{"compound": "amorphous In-Ga-O with In:Ga = 1:5", "system": "Ga atom (neighbours O at 1.82, 1.84, 1.89 and 1.91 Å; nearest metal Ga at 2.95 Å), quenched, defect-free, sample ID 5", "method": "LAK ΔSCF on r2SCAN geometries", "remark": "not checked against measurements; a learned potential made the glass", "ΔE_B(Ga 2p) with respect to the pristine-film Ga average [eV]": 0.08}
{"compound": "amorphous Ga-Zn oxide (Ga:Zn = 2:1)", "system": "Ga atom (with a share of the trapped electrons; neighbours O at 1.86, 1.88 and 1.90 Å; nearest metal Ga at 2.43 Å; 4.04 Å from the defect) at interstitial H (charge -1; as a hydroxyl; nearest metals Ga at 2.5 Å, Ga at 2.5 Å, Ga at 2.6 Å, Ga at 3.0 Å and Ga at 3.1 Å)", "method": "LAK ΔSCF on r2SCAN geometries", "remark": "not checked against measurements; a learned potential made the glass; metals trap two of the electrons; includes a lasting rearrangement of the glass; without the cell's charged background, about 0.2 eV higher per unit of positive charge", "ΔE_B(Ga 2p) with respect to the pristine-film Ga average [eV]": -0.52}